Relaxed structures from a DFT study of Ga on Al's site at the perfect basal screw dislocation in AlN (P63mc)

They can include metastable forms and reference structures, such as a clean host or a free molecule. Learned potentials proposed many of the starting structures, and made any amorphous part.

The defect in the dipole's cell (Al287GaN288, charge +2), relaxed in r2SCAN:
576
Lattice="16.2484 -14.9327 1.5532 16.1962 14.9327 -1.5536 0 0 12.4276" pbc="T T T"
N 22.728 7.179 -0.657
Al 10.133 7.764 -0.605
Al 20.93 7.771 -0.48
N 20.937 9.668 -0.459
Al 11.935 10.241 -0.457
N 20.934 4.703 -0.374
Al 11.946 5.284 -0.391
N 11.928 7.18 -0.444
N 17.328 7.179 -0.37
Al 15.534 7.767 -0.364
N 15.534 9.662 -0.366
Al 17.328 10.253 -0.36
N 15.54 4.688 -0.283
Al 17.331 5.285 -0.294
N 17.324 12.149 -0.291
Al 15.533 12.738 -0.268
N 11.931 2.19 -0.163
Al 20.896 2.807 -0.227
N 17.32 2.196 -0.118
Al 15.532 2.791 -0.131
N 15.558 -0.297 0.122
Al 17.343 0.298 0.098
N 20.944 -0.305 0.186
Al 11.962 0.289 0.164
N 3.777 2.199 0.181
Al 29.068 2.793 0.177
N 17.351 -2.784 0.292
Al 15.559 -2.196 0.269
Al 22.703 0.316 0.258
N 25.445 2.157 0.311
N 11.961 -2.793 0.362
Al 20.95 -2.204 0.386
N 10.198 -0.304 0.355
Al 10.176 -2.196 0.51
Al 7.438 2.788 0.505
N 10.162 -5.263 0.627
Al 22.755 -4.676 0.624
N 22.744 -2.774 0.595
N 7.443 4.683 0.578
Al 25.455 5.285 0.604
N 26.384 -5.268 0.926
Al 6.532 -4.672 0.931
Al 9.225 5.274 0.946
N 9.216 7.174 0.933
Al 23.643 7.767 0.875
N 6.521 -2.77 0.961
Al 26.398 -2.203 1.045
N 23.663 4.736 0.974
Ga 23.65 2.791 1.076
N 20.025 7.185 1.091
Al 12.839 7.765 1.117
N 12.839 9.659 1.104
Al 20.024 10.253 1.112
N 28.184 -2.796 1.192
Al 4.727 -2.2 1.171
N 26.422 -0.312 1.201
N 9.181 2.181 1.229
N 12.848 4.688 1.19
Al 20.023 5.293 1.181
N 14.632 7.177 1.19
Al 18.228 7.77 1.176
N 18.231 9.665 1.185
Al 14.635 10.249 1.188
Al 6.476 0.321 1.3
N 18.234 4.694 1.267
Al 14.642 5.281 1.255
N 14.633 12.144 1.269
Al 18.225 12.738 1.271
N 4.719 -0.302 1.371
N 31.779 -0.297 1.432
Al 28.185 0.288 1.391
N 14.629 2.194 1.44
N 20.003 2.198 1.374
Al 12.846 2.794 1.375
Al 18.217 2.796 1.411
Al 1.12 0.3 1.458
N 14.655 -12.738 1.667
Al 18.242 -12.136 1.696
N 12.873 -0.301 1.732
N 18.249 -0.297 1.677
Al 14.655 0.294 1.658
Al 20.029 0.304 1.692
N 28.155 2.189 1.718
N 18.259 -10.238 1.839
N 14.658 -2.788 1.839
Al 18.251 -2.197 1.838
Al 4.68 2.806 1.776
N 12.873 -10.245 1.916
Al 14.668 -9.651 1.852
Al 20.048 -9.642 1.926
N 14.657 -7.755 1.917
Al 18.254 -7.164 1.932
N 18.256 -5.269 1.923
Al 14.661 -4.684 1.919
N 20.043 -2.788 1.938
Al 12.869 -2.199 1.887
Al 9.217 0.268 1.906
N 6.441 2.176 1.93
Al 26.383 2.795 1.885
N 20.05 -7.748 2.017
Al 12.865 -7.167 1.99
N 12.864 -5.272 2.003
Al 20.05 -4.684 1.996
N 23.719 -0.292 1.956
N 9.236 -2.771 2.107
N 26.376 4.68 2.11
Al 6.505 5.271 2.12
N 9.244 -7.751 2.173
Al 23.669 -7.169 2.232
N 23.676 -5.265 2.202
Al 9.246 -4.677 2.197
Al 23.671 -2.194 2.16
N 7.454 -5.261 2.46
Al 25.468 -4.681 2.464
Al 7.449 -2.19 2.503
N 10.156 4.682 2.545
Al 22.723 5.285 2.548
N 22.727 7.181 2.456
Al 10.133 7.764 2.502
N 25.457 -2.776 2.555
Al 20.93 7.772 2.628
N 20.937 9.669 2.648
N 3.821 -2.784 2.724
N 7.5 -0.289 2.712
N 20.934 4.703 2.735
Al 11.946 5.284 2.716
N 11.928 7.18 2.663
N 17.328 7.179 2.737
Al 15.534 7.767 2.743
N 15.534 9.662 2.741
Al 11.935 10.242 2.651
Al 17.329 10.253 2.747
Al 29.092 -2.2 2.774
Al 25.439 0.266 2.754
N 22.641 2.156 2.782
Al 10.162 2.798 2.772
N 15.54 4.688 2.824
Al 17.331 5.285 2.813
N 17.325 12.149 2.816
Al 15.533 12.738 2.839
N 29.096 -0.303 2.929
N 11.931 2.19 2.943
Al 20.892 2.807 2.895
N 2.025 -0.296 2.985
Al 3.804 0.307 2.973
Al 30.877 0.295 3.003
N 17.32 2.196 2.989
Al 15.533 2.791 2.975
N 17.345 -12.735 3.226
Al 15.558 -12.141 3.238
N 15.557 -0.297 3.229
Al 17.343 0.298 3.205
N 20.938 -0.31 3.295
Al 11.962 0.289 3.271
N 3.777 2.199 3.288
Al 29.069 2.794 3.284
N 15.565 -10.244 3.389
Al 17.357 -9.648 3.401
N 17.35 -2.785 3.399
Al 15.559 -2.196 3.376
Al 22.698 0.303 3.378
N 25.407 2.177 3.435
N 20.96 -10.229 3.479
Al 11.971 -9.65 3.497
N 17.354 -7.753 3.477
Al 15.56 -7.166 3.471
N 15.56 -5.271 3.473
Al 17.354 -4.681 3.468
N 11.961 -2.793 3.469
Al 20.947 -2.207 3.493
N 10.198 -0.304 3.462
N 11.953 -7.753 3.551
Al 20.958 -7.166 3.587
N 20.964 -5.268 3.567
Al 11.961 -4.689 3.564
Al 10.176 -2.196 3.617
Al 7.438 2.788 3.612
Al 10.16 -7.164 3.712
N 10.162 -5.264 3.736
Al 22.755 -4.675 3.731
N 22.743 -2.773 3.703
N 7.443 4.683 3.685
Al 25.447 5.274 3.711
N 22.755 -7.762 3.761
N 26.384 -5.268 4.033
Al 6.532 -4.672 4.038
N 9.216 7.173 4.04
Al 23.643 7.769 3.984
N 6.521 -2.77 4.068
N 23.664 4.681 4.082
Al 9.225 5.274 4.053
Al 26.398 -2.199 4.151
Al 23.665 2.785 4.173
N 20.024 7.185 4.198
Al 12.839 7.765 4.224
N 12.839 9.659 4.211
Al 20.024 10.253 4.22
N 28.183 -2.795 4.299
Al 4.727 -2.201 4.278
N 26.42 -0.306 4.305
N 9.182 2.18 4.336
N 12.848 4.688 4.296
Al 20.021 5.293 4.289
N 14.632 7.177 4.297
Al 18.227 7.77 4.283
N 18.231 9.665 4.292
Al 14.635 10.249 4.295
Al 6.476 0.321 4.407
N 18.233 4.694 4.375
Al 14.642 5.281 4.361
N 14.633 12.144 4.376
Al 18.225 12.738 4.378
N 4.719 -0.302 4.479
N 31.78 -0.297 4.539
Al 28.185 0.288 4.497
N 14.629 2.194 4.546
N 19.994 2.196 4.486
Al 12.846 2.794 4.482
Al 18.213 2.796 4.521
Al 1.12 0.3 4.564
N 14.656 -12.738 4.774
Al 18.243 -12.136 4.803
N 12.873 -0.302 4.839
N 18.246 -0.298 4.785
Al 14.655 0.294 4.765
Al 20.025 0.304 4.799
N 28.155 2.189 4.823
N 18.259 -10.238 4.946
N 14.658 -2.788 4.945
Al 18.25 -2.197 4.945
Al 4.68 2.806 4.883
N 12.873 -10.245 5.023
Al 14.668 -9.651 4.959
Al 20.048 -9.642 5.033
N 14.657 -7.755 5.024
Al 18.254 -7.164 5.039
N 18.256 -5.269 5.03
Al 14.661 -4.684 5.026
N 20.042 -2.787 5.047
Al 12.869 -2.199 4.994
Al 9.217 0.268 5.013
N 6.441 2.176 5.037
Al 26.388 2.798 4.993
N 20.05 -7.748 5.124
Al 12.865 -7.167 5.096
N 12.865 -5.273 5.11
Al 20.05 -4.684 5.104
N 23.721 -0.293 5.063
N 9.236 -2.771 5.214
N 26.378 4.683 5.219
Al 6.505 5.271 5.227
N 9.241 -7.758 5.28
Al 23.669 -7.169 5.339
N 23.676 -5.264 5.309
Al 9.246 -4.676 5.304
Al 23.672 -2.195 5.269
N 7.454 -5.26 5.568
Al 25.469 -4.68 5.571
Al 7.449 -2.19 5.61
Al 22.727 5.272 5.648
N 22.729 7.172 5.56
Al 10.133 7.765 5.609
N 25.458 -2.774 5.662
N 10.156 4.682 5.652
Al 20.932 7.768 5.734
N 3.821 -2.784 5.831
N 7.5 -0.289 5.819
N 22.661 2.173 5.846
N 20.933 4.702 5.842
Al 11.946 5.284 5.823
N 11.928 7.18 5.77
N 17.328 7.179 5.844
Al 15.534 7.767 5.85
N 15.534 9.662 5.848
N 20.938 9.666 5.755
Al 11.935 10.243 5.757
Al 29.092 -2.199 5.88
Al 25.441 0.268 5.86
Al 10.162 2.798 5.879
N 15.539 4.688 5.931
Al 17.331 5.285 5.92
Al 17.328 10.253 5.854
N 17.325 12.149 5.923
Al 15.533 12.738 5.946
N 29.096 -0.302 6.035
Al 20.902 2.804 5.995
N 2.025 -0.296 6.092
Al 3.804 0.308 6.08
Al 30.878 0.295 6.11
N 11.931 2.19 6.05
N 17.317 2.196 6.097
Al 15.531 2.791 6.083
N 17.346 -12.735 6.333
Al 15.559 -12.141 6.345
N 15.556 -0.298 6.336
Al 17.341 0.298 6.312
N 20.941 -0.305 6.4
Al 11.962 0.288 6.377
N 3.778 2.199 6.395
Al 29.07 2.794 6.39
N 15.565 -10.244 6.496
Al 17.357 -9.648 6.508
N 17.35 -2.785 6.506
Al 15.559 -2.196 6.483
Al 22.699 0.319 6.477
N 25.403 2.182 6.533
N 20.96 -10.229 6.586
Al 11.972 -9.648 6.604
N 17.354 -7.753 6.584
Al 15.56 -7.165 6.578
N 15.56 -5.271 6.58
Al 17.354 -4.681 6.575
N 11.96 -2.794 6.576
Al 20.949 -2.203 6.6
N 10.198 -0.304 6.569
N 11.953 -7.752 6.657
Al 20.958 -7.166 6.694
N 20.964 -5.268 6.674
Al 11.961 -4.689 6.671
Al 10.176 -2.196 6.724
Al 7.438 2.788 6.719
Al 10.159 -7.166 6.818
N 10.161 -5.266 6.842
Al 22.755 -4.675 6.838
N 22.744 -2.774 6.81
N 7.443 4.683 6.792
Al 25.448 5.276 6.819
N 22.755 -7.762 6.868
N 26.384 -5.268 7.139
Al 6.532 -4.672 7.146
N 9.216 7.173 7.146
Al 23.643 7.766 7.088
N 6.521 -2.77 7.175
N 23.665 4.684 7.189
Al 9.225 5.274 7.16
Al 26.398 -2.198 7.258
Al 23.662 2.788 7.265
N 20.024 7.184 7.304
Al 12.839 7.765 7.331
N 12.839 9.659 7.318
Al 20.024 10.252 7.326
N 28.183 -2.795 7.405
Al 4.727 -2.2 7.385
N 26.421 -0.305 7.41
N 9.181 2.181 7.443
N 12.848 4.688 7.403
Al 20.022 5.291 7.394
N 14.632 7.177 7.404
Al 18.228 7.77 7.389
N 18.231 9.665 7.399
Al 14.635 10.249 7.402
Al 6.476 0.321 7.514
N 18.232 4.694 7.481
Al 14.642 5.282 7.468
N 14.633 12.144 7.483
Al 18.225 12.738 7.485
N 4.719 -0.302 7.586
N 31.78 -0.297 7.645
Al 28.185 0.289 7.603
N 19.997 2.197 7.588
Al 12.845 2.794 7.589
Al 18.215 2.796 7.625
Al 1.121 0.299 7.671
N 14.628 2.194 7.653
N 14.656 -12.738 7.881
Al 18.243 -12.136 7.91
N 12.873 -0.302 7.946
N 18.247 -0.298 7.891
Al 14.654 0.294 7.872
Al 20.026 0.306 7.905
N 28.154 2.19 7.928
Al 4.68 2.806 7.99
N 12.874 -10.244 8.13
N 18.259 -10.237 8.053
Al 14.668 -9.651 8.065
Al 20.048 -9.642 8.14
N 14.657 -7.755 8.131
Al 18.254 -7.164 8.145
N 18.257 -5.268 8.137
Al 14.661 -4.684 8.133
N 14.658 -2.788 8.053
Al 12.869 -2.199 8.101
Al 18.251 -2.197 8.052
Al 9.217 0.268 8.12
N 6.441 2.176 8.144
Al 26.386 2.8 8.095
N 20.05 -7.748 8.231
Al 12.865 -7.166 8.203
N 12.865 -5.272 8.217
Al 20.051 -4.683 8.21
N 20.043 -2.786 8.153
N 23.722 -0.291 8.167
N 9.235 -2.771 8.32
N 26.379 4.684 8.326
Al 6.505 5.271 8.334
N 9.242 -7.757 8.387
Al 23.669 -7.169 8.446
N 23.676 -5.264 8.416
Al 9.246 -4.677 8.411
Al 23.672 -2.193 8.374
N 7.454 -5.262 8.674
Al 25.469 -4.68 8.677
Al 7.449 -2.19 8.717
N 22.729 7.173 8.666
Al 10.133 7.765 8.716
N 25.458 -2.774 8.768
N 10.156 4.682 8.759
Al 22.727 5.274 8.751
Al 20.932 7.768 8.841
N 3.821 -2.784 8.938
N 7.5 -0.289 8.926
N 22.661 2.175 8.94
N 20.933 4.703 8.948
Al 11.946 5.284 8.93
N 11.928 7.18 8.877
N 20.938 9.666 8.862
Al 11.935 10.242 8.864
Al 29.092 -2.199 8.987
Al 25.442 0.267 8.966
Al 10.162 2.798 8.986
N 15.539 4.688 9.038
Al 17.33 5.285 9.027
N 17.328 7.179 8.951
Al 15.534 7.767 8.957
N 15.534 9.662 8.955
Al 17.328 10.253 8.961
N 17.324 12.149 9.03
N 29.097 -0.302 9.141
Al 20.902 2.806 9.098
Al 15.533 12.738 9.053
N 2.025 -0.296 9.199
Al 3.804 0.308 9.187
Al 30.878 0.295 9.216
N 11.931 2.19 9.157
N 17.317 2.196 9.202
Al 15.531 2.791 9.189
N 17.346 -12.735 9.439
N 15.557 -0.297 9.443
Al 17.342 0.298 9.419
Al 15.56 -12.14 9.451
N 20.943 -0.304 9.506
Al 11.962 0.289 9.484
N 3.777 2.199 9.502
Al 29.071 2.795 9.495
N 15.565 -10.243 9.603
Al 17.357 -9.648 9.614
N 17.35 -2.784 9.613
Al 15.559 -2.196 9.59
Al 22.7 0.321 9.58
N 25.404 2.183 9.636
N 20.96 -10.229 9.693
Al 11.973 -9.647 9.71
N 17.354 -7.753 9.69
Al 15.56 -7.165 9.685
N 15.56 -5.27 9.687
Al 17.355 -4.681 9.681
N 11.96 -2.793 9.683
Al 20.95 -2.203 9.706
N 10.198 -0.304 9.676
N 11.954 -7.751 9.764
Al 20.958 -7.166 9.801
N 20.964 -5.268 9.781
Al 11.961 -4.689 9.777
Al 10.176 -2.196 9.831
Al 7.438 2.788 9.826
Al 10.159 -7.165 9.924
N 10.161 -5.265 9.948
Al 22.755 -4.675 9.944
N 22.744 -2.773 9.916
N 7.443 4.683 9.899
Al 25.448 5.278 9.925
N 22.755 -7.762 9.975
N 26.384 -5.268 10.246
Al 23.643 7.77 10.193
Al 6.532 -4.672 10.251
N 6.521 -2.77 10.282
N 23.665 4.686 10.293
Al 9.225 5.274 10.267
N 9.216 7.174 10.253
Al 26.399 -2.199 10.363
Al 23.664 2.792 10.356
N 20.024 7.185 10.411
Al 12.839 7.765 10.438
N 12.839 9.659 10.425
Al 20.024 10.253 10.432
N 28.184 -2.795 10.512
Al 4.727 -2.2 10.491
N 26.424 -0.307 10.514
N 12.848 4.688 10.51
Al 20.021 5.292 10.5
N 14.632 7.177 10.511
Al 18.227 7.77 10.496
N 18.231 9.665 10.506
Al 14.635 10.249 10.509
Al 6.476 0.321 10.621
N 9.181 2.181 10.55
N 18.232 4.694 10.588
Al 14.642 5.281 10.576
N 14.633 12.145 10.59
Al 18.225 12.738 10.592
N 4.719 -0.302 10.692
Al 28.187 0.288 10.708
N 19.995 2.197 10.692
Al 12.846 2.794 10.696
Al 18.214 2.796 10.731
N 31.779 -0.297 10.752
Al 1.12 0.3 10.778
N 14.629 2.194 10.761
N 14.656 -12.737 10.987
Al 18.243 -12.136 11.017
N 18.248 -0.297 10.998
Al 14.655 0.294 10.979
Al 20.027 0.306 11.011
N 28.158 2.19 11.033
N 12.873 -0.301 11.053
Al 4.68 2.806 11.097
N 12.874 -10.244 11.236
N 18.259 -10.237 11.16
Al 14.669 -9.65 11.172
Al 20.048 -9.642 11.247
N 14.657 -7.755 11.237
N 18.257 -5.268 11.243
Al 14.661 -4.684 11.24
N 14.658 -2.788 11.159
Al 12.869 -2.199 11.208
Al 18.251 -2.197 11.158
Al 9.217 0.268 11.227
Al 26.391 2.8 11.195
N 20.05 -7.748 11.337
Al 12.865 -7.166 11.31
Al 18.254 -7.163 11.252
N 12.865 -5.272 11.324
Al 20.051 -4.683 11.317
N 20.043 -2.786 11.259
N 23.727 -0.295 11.274
N 6.441 2.176 11.251
N 9.236 -2.77 11.427
N 26.378 4.684 11.432
Al 6.505 5.271 11.441
N 9.242 -7.756 11.494
N 23.676 -5.264 11.522
Al 9.246 -4.676 11.517
Al 23.673 -2.196 11.481
Al 23.669 -7.169 11.553
N 7.454 -5.26 11.78
Al 25.469 -4.681 11.784
Al 7.449 -2.19 11.824
N 25.46 -2.775 11.874
N 10.156 4.682 11.866
Al 22.722 5.283 11.851
N 3.821 -2.784 12.045
N 7.5 -0.289 12.033
N 22.648 2.16 12.012
Al 29.092 -2.199 12.094
Al 25.449 0.259 12.071
Al 10.162 2.798 12.093
N 29.095 -0.302 12.249
N 2.025 -0.296 12.306
Al 3.804 0.308 12.294
Al 30.877 0.295 12.324
N 17.345 -12.735 12.546
Al 15.558 -12.141 12.559
N 15.565 -10.243 12.71
Al 17.357 -9.648 12.721
N 20.96 -10.229 12.8
Al 11.973 -9.647 12.817
N 17.354 -7.753 12.797
Al 15.56 -7.165 12.792
N 15.56 -5.271 12.794
Al 17.355 -4.681 12.788
N 11.954 -7.751 12.871
Al 20.958 -7.167 12.908
N 20.964 -5.268 12.887
Al 11.961 -4.688 12.884
Al 10.16 -7.163 13.03
N 22.755 -7.762 13.082
